[the study of adsorption in HSE06+D4 (starting from r2SCAN's structures)] barium silver telluride (BaAg3Te3) [P63/m], (10-10) surface plane, slab: large: HSE06-D4 adsorption energy of CO = -0.79 eV
[the study of adsorption in HSE06+D4 (starting from r2SCAN+rVV10's structures)] ordered Mg0.75Hg0.25Te (1 0 2) [I-42m], slab: large: HSE06-D4 adsorption energy of CO = -0.52 eV
[the study of adsorption in HSE06+D4 (starting from r2SCAN's structures)] sodium tin fluoride (NaSnF5) [C2/c], (1 0 0) surface plane: HSE06-D4 adsorption energy of CO = -0.286 eV
[the study of adsorption in HSE06+D4 (starting from r2SCAN+rVV10's structures)] Cs2UF7 [P21/c], (100) surface: HSE06-D4 adsorption energy of CO = -0.17 eV